Simulation summary

Q: What does r2SCAN give for iridium germanide (IrGe) (No. 62) (+0.5% (001) biaxial strain)?
A: The density of states within about 0.2 eV of the Fermi level is 0.515 states/eV per atom, the energy relative to the unstrained cell is 0.618 meV/atom and the mean in-plane stress, positive in tension is 1.493 GPa.